{"formula": "4H-SiC(000-1) with hydrogen surface termination", "case": "neutral Ge atom on Si's site, lateral cell size 0.98 nm²", "xc": "r²SCAN+rVV10", "remark": "this method missed its lab check", "segregation energy from the sixth atomic layer to the second atomic layer (negative if favourable) [eV]": -0.02, "segregation energy from the sixth atomic layer to the fourth atomic layer (negative if favourable) [eV]": 0.03}
{"formula": "Cu", "sg": "Fm-3m", "case": "jump of one host Cu atom into a neighboring Cu vacancy, 2.53 Å jump with fractional vector 0, 0.5, 0.5", "xc": "r²SCAN", "remark": "not checked against measurements", "migration barrier [eV]": 0.77}
{"formula": "gas-phase reaction AlF3 → AlF2 + F", "xc": "rev-vdW-DF2//PBE0-D3(BJ)", "remark": "not checked against measurements", "reaction enthalpy at 298 K [kJ/mol]": 640.5}
{"formula": "gaseous Si(CF3)4", "case": "name: tetrakis(trifluoromethyl)silane", "xc": "ωB97M-V//ωB97X-D3(BJ)", "remark": "not checked against measurements; the ion is at best metastable", "adiabatic IP [eV]": 11.65}
{"formula": "clean molybdenum (110) surface", "case": "bis(cyclopentadienyl)dihydridomolybdenum adsorbed, slab cell with a surface area of 1.12 nm²", "xc": "transition-state theory on r²SCAN+rVV10", "remark": "the adsorbed molecule has a nearly broken bond", "Arrhenius desorption activation energy of the intact molecule at 250 °C [eV]": 3.70, "log10 of the prefactor of molecular desorption in s⁻¹ at 250 °C": 18.3, "lg(k_des/s⁻¹), molecular desorption, T = 150 °C": -25.8, "lg(k_des/s⁻¹), molecular desorption, T = 250 °C": -17.3, "lg(k_des/s⁻¹), molecular desorption, T = 350 °C": -11.6, "lg(k_des/s⁻¹), molecular desorption, T = 450 °C": -7.6}
{"formula": "reaction (Cp)* → CHCHCHCHCH* on N/Ti-terminated TiN(100)", "xc": "harmonic transition-state theory on r²SCAN+rVV10//rev-vdW-DF2", "remark": "the same calculation in rev-vdW-DF2 missed its lab check on barriers", "log10 of the rate constant of the forward reaction in s⁻¹ at 200 °C": -12.7, "log10 of the rate constant of the forward reaction in s⁻¹ at 300 °C": -8.3, "log10 of the rate constant of the forward reaction in s⁻¹ at 400 °C": -5.3, "log10 kb(300 °C) in s⁻¹, backward reaction": 10.0}
{"formula": "OH/NH-terminated β-Si3N4(0001) (6.0 OH/nm², 6.0 NH/nm²)", "case": "etch step (*N)SiF3 + HF(g) → *NH + SiF4(g) (HF breaking the last Si-N back bond; once the site has reacted with 2 HF), 1.50 nm² slab model", "xc": "RPBE//r²SCAN+rVV10", "remark": "r2SCAN+rVV10 missed its lab check on barriers; a higher saddle may lie on the way; the reference surface relaxed to a lower form; the surface is metastable, as it has a lower form", "forward barrier from the adsorbed state [eV]": 1.18, "E(TS) − E(separated reactants) [eV]": 0.82, "reverse activation energy relative to the adsorbed products [eV]": 1.80}
{"formula": "elementary step *Al(acac) → *Al + *acac over Ru(0001)", "case": "acac: acetylacetonate", "xc": "optB88-vdW//rev-vdW-DF2", "remark": "this method puts whole depositions too far uphill", "ΔE of reaction with adsorbates at infinite separation [eV]": 0.96}
{"formula": "bare ruthenium(0001) versus amorphous SiO2, OH coverage 4.1 nm⁻²", "case": "initial uptake of (1-ethyl-1,4-cyclohexadiene)(ethylbenzene)ruthenium after the inhibitor acetic acid (100 Pa; a layer with a one-molecule gap in each cell wherever it stays), precursor supplied at 10 Pa", "xc": "transition-state theory on optB88-vdW//r²SCAN+rVV10 (no better than guessing on published processes)", "remark": "r2SCAN+rVV10 missed its lab check on sticking probabilities; first steps on ideal surfaces, not a film's selectivity; one patch of a glass that a learned potential made; the limits are for a further step that takes 1 s or no time; the reference surface relaxed to a lower form; the slab has a lower form; this approach missed its lab check on selectivity; uptake on Ru(0001) is rough; uptake on SiO2 is rough", "lower limit of log_10[R_uptake(Ru(0001))/R_uptake(SiO2)] at 150 °C": -14.6, "upper end of the range of log10(rate on Ru(0001) / rate on SiO2) for uptake at 150 °C": -9.9}
{"formula": "aqueous reaction CH3COOH + Ga(OH)2(NHGa(OH)2(H2O))(H2O) → Ga(OH)2(OC(O)(CH3))(H2O) + Ga(OH)2(NH2)(H2O)", "case": "1 mol dm⁻³ in pure water, undissociated forms, no explicit solvent", "xc": "LC-ωPBE-D3(BJ)/SMD//B3LYP-D4", "remark": "checked against only a few measurements", "ΔG of reaction (25 °C) [kJ/mol]": -26.1}
{"formula": "isolated neutral Cl–Os diatomic system", "case": "lowest-energy electronic solution found, vs. two non-interacting atoms", "xc": "scalar-relativistic r²SCAN", "remark": "not checked against measurements", "E_int at R = 0.3 Å [eV]": 7520.5, "E_int at R = 0.35 Å [eV]": 5035.6, "E_int at R = 0.4 Å [eV]": 3482.6, "E_int at R = 0.45 Å [eV]": 2454.0, "E_int at R = 0.5 Å [eV]": 1764.2, "E_int at R = 0.6 Å [eV]": 974.6}
{"formula": "a-SiO2 with 4.1 F atoms/nm²", "case": "etch step (*O)SiF3 + CF2(g) → SiF3-CF2-*O (CF2 inserting into the Si-O back bond; once the site has reacted with 1 HF), at a site with one Si that starts bonded to F at 1.56, F at 1.57, F at 1.57 and O at 1.61 Å, whose 1.61 Å bond breaks, 1.45 nm² cell", "xc": "rev-vdW-DF2//r²SCAN+rVV10", "remark": "r2SCAN+rVV10 missed its lab check on barriers; one patch of a glass that a learned potential made; one site of one small amorphous model; the surface is metastable, as it has a lower form", "forward barrier from the adsorbed state [eV]": 0.47, "E(TS) − E(separated reactants) [eV]": 0.32, "reverse barrier [eV]": 1.32, "overall barrier height (largest energy of any state relative to any preceding state) [eV]": 0.47}
{"formula": "aqueous oxidation of the Si-Si bond of SiH2-Si on an edge of a ten-atom cage cut from silicon and capped with H, as on a (100) face (a cluster model of silicon) by peracetic acid", "case": "concerted oxidation with 3 additional explicit waters, etchant concentration 1 mol L⁻¹", "xc": "ωB97M-V/SMD//B3LYP-D4", "remark": "this method missed its lab check; the change with temperature is unreliable", "Gibbs free energy of activation ΔG‡ at 80 °C for the greatest climb from the reactants or any previously reached minimum [kJ/mol]": 130.4, "per-bond log10 TST rate (rate in s⁻¹) for 1 M etchant at T = 80 °C": -6.4}
{"formula": "OH-terminated m-HfO2(-111) (terminal OH: 2.3 nm⁻², bridging OH: 2.3 nm⁻²)", "case": "surface O atom (bonded to 2 Hf, and to C of the adsorbate; 0.9 Å below the adsorbate-free surface's top heavy atom) beside intact adsorbed MeCHO, surface coverage 0.76 nm⁻²", "xc": "r²SCAN+rVV10", "remark": "a bond of the surface opens", "shortest O-Hf bond distance [angstrom]": 2.14, "longest O-Hf bond distance [angstrom]": 2.17, "substrate–adsorbate bond distance d(O–C) [angstrom]": 1.47}
{"formula": "a-InGaZnO4 (low density, 5.53 g/cc)", "case": "O atom (bonded to 2 In, 1 Ga and 1 Zn; 3.53 Å from the defect) at interstitial H (charge -1; as H on metal; nearest metals Zn at 1.6 Å, Zn at 1.7 Å, In at 3.2 Å, In at 3.4 Å and Zn at 3.4 Å)", "xc": "r²SCAN", "remark": "such values missed their lab check; a learned potential made the glass; usually not the lowest form at this charge", "¹⁷O quadrupole coupling constant (C_Q) [MHz]": 5.23, "η (EFG)": 0.32}
{"formula": "diamond cubic Si", "sg": "Fd-3m", "case": "interstitial Ta, in the lowest form on its migration path", "xc": "HSE", "remark": "the same calculation in r2SCAN missed its lab check", "triply degenerate eigenvalue of the elastic dipole tensor (q = +1, EF = Ev, > 0 for dilatation of the crystal) [eV]": 5.4}